Simulation summary

We ran HSE06 on C at an interstitial site near the interface between (1-100)-oriented 4H-SiC and its SiO2 overlayer (0.9 Å into the 4H-SiC from interface 1, bonded to 3 C at charge +2, bonded to 3 C + 1 Si at charge -2) (remark: one site in one model; the defect moves or rebonds away from this site) and found that its M_tot (spin) for charge state 0 is 0.00 μ_B, its d_min of the C atom (bond to C, q = 0) is 1.412 Å and its IAO-based partial atomic charge on C at total charge 0 is 0.12 e.